DFT results

Q: What does RPBE-D3//r2SCAN+rVV10 give for SiHMe3 adsorbed on hydroxylated α-Al2O3(0001), with 15.3 bridging OH per nm² (coverage 0.73 per nm², intact) (remark: not checked against measurements)?
A: The ΔE_ads (negative means binding) is -0.48 eV.

Task: estimate the DFT (r2SCAN) result for a vacancy on the Al sublattice in Al3Ir (P63/mmc, #194) (Al site, Wyckoff 2b) (remark: the lattice has imaginary phonons in one or more functionals).
Answer: ΔV_rel, 192-site supercell -4.7 Å3 and shortest vacancy–Ir distance 2.54 angstrom